r²SCAN+D3(BJ) gives AsSeCl in P6$_3$mc, no. 186 a formation energy of -0.4 eV per atom.
PET-OMat-S (machine-learned potential) gives Nb$_5$TiN$_6$ in P$\bar{6}$2m, no. 189 (remark: without LO-TO splitting) a highest zone-center phonon of 654 cm⁻¹.
PBEsol gives Co$_2$MnGe in Fm$\bar{3}$m, no. 225 (under biaxial strain of -3% in the (001) plane) a density of states within about 0.2 eV of the Fermi level of 0.386 states/eV per atom, a mean Fermi velocity of 4.289 10⁵ m/s, a spin polarisation near the Fermi level of 61.27 %, a largest spin moment on one atom of 2.953 μB, an energy relative to the unstrained cell of 17.71 meV/atom and a mean in-plane stress, positive in tension of -8.201 GPa. Experimentally, unstrained Co2MnGe (Fm-3m) has an ordered moment of 3.61 μB (for Mn, spin moment, neutron scattering).
MACE-MPA-0 (machine-learned potential) gives Al$_2$InScO$_6$ in P$\bar{3}$m1, no. 164 a bulk modulus of 187 GPa.
PBEsol gives LaBaNO in R3m, no. 160 (+1.5% biaxial strain parallel to (10$\bar{1}$0), zero out-of-plane strain) a lowest optical phonon at the zone centre (negative if imaginary) of 46.89 cm⁻¹.
PET-OMat-S (machine-learned potential) gives AlInSbBi in Pmm2 a highest zone-centre vibration of the computed cell of 280.2 cm⁻¹ and an energy of mixing from In2SbBi and Al2SbBi in the P-4m2 structure of 11.81 meV/atom.
GAM predicts that Al$_4$GaInP$_2$Sb$_4$ in Cm, no. 8 has a bulk modulus of 50 GPa.
HSE06 gives CuAg$_2$Pt$_3$ in P$\bar{3}$m1, no. 164 (ε_[11$\bar{2}$0] = -2%, uniaxial) a computed band gap of 0.0 eV.